According to r²SCAN, Ti6In2P (space group P-62m, no. 189) has an intrinsic resistivity at 300 K of 41 uOhm cm.
According to GGA-PBEsol, Cu6SnGe (space group P-6m2, no. 187) has an intrinsic resistivity at 300 K of 8 uOhm cm.
At the GGA-PBEsol level, Hf3TiPd2 (space group P4mm, no. 99) shows an intrinsic resistivity at 300 K of 19 uOhm cm.
At the r²SCAN level, HfTi3Ga2N2 (space group P3m1, no. 156) (same cell size and shape as HfV3Ga2N2) shows an intrinsic resistivity at 300 K of 20 uOhm cm.
At the GGA-PBEsol level, Ti4GaSiC2 (space group P-6m2, no. 187) shows an intrinsic resistivity at 300 K of 19 uOhm cm.
At the GGA-PBEsol level, IrRu2 (space group I4/mmm, no. 139) (same cell size and shape as IrPt2) shows an intrinsic resistivity at 300 K of 15 uOhm cm.
At the GGA-PBEsol level, Mg4HfAg (space group P4/mmm, no. 123) (remark: doubtful) shows an intrinsic resistivity at 300 K of 15 uOhm cm.
At the r²SCAN level, LuB2C2 (space group P4/mbm) shows an intrinsic resistivity at 300 K of 19 uOhm cm.
Measurements on Zr2Si (I4/mcm) find a resistivity of 49.4 μΩ cm (tetragonal). At the GGA-PBEsol level, Zr2Si (space group I4/mcm) shows an intrinsic resistivity at 300 K of 19 uOhm cm.
At the GGA-PBEsol level, CaRhZn (space group Imma, no. 74) shows an intrinsic resistivity at 300 K of 25 uOhm cm.
According to GGA-PBEsol, RuPt2AuAl2 (space group P-4m2, no. 115) has an intrinsic resistivity at 300 K of 31 uOhm cm.
According to GGA-PBEsol, CoAl3 (space group Cmcm, no. 63) has an intrinsic resistivity at 300 K of 17 uOhm cm.
At the r²SCAN level, TaNb3C2N2 (space group P3m1, no. 156) shows an intrinsic resistivity at 300 K of 32 uOhm cm.
At the r²SCAN level, AuCu5Sn2 (space group I4/mmm, no. 139) shows an intrinsic resistivity at 300 K of 9 uOhm cm.
According to GGA-PBEsol, CV2 (space group P-3m1, no. 164) has an intrinsic resistivity at 300 K of 28 uOhm cm.
According to r²SCAN, rhombohedral Ni3Se2 (space group R32) has an intrinsic resistivity at 300 K of 17 uOhm cm.